Calculated properties

Calculations on the (111) surface of diamond fully terminated with equal numbers of chlorine, hydrogen and nitrogen atoms with VASP (HSE06) yield an ionisation potential of 6.32 eV and an electron affinity of 1.01 eV.
Calculations on mixed Cl/CN-terminated Si(111) (Cl:CN = 2:1) with VASP (HSE06) yield an ionisation potential of 7.32 eV and an electron affinity of 6.15 eV.
With hybrid DFT (HSE06), we obtain for H/I-terminated Si(111) (H:I = 2:1, ε = +2.5%) an ionisation potential of 5.34 eV and an electron affinity of 4.38 eV.
Calculations on ⅔ CH3 + ⅓ Br on Si(111) with our DFT code (r²SCAN) yield an ionisation potential of 4.71 eV and an electron affinity of 3.95 eV.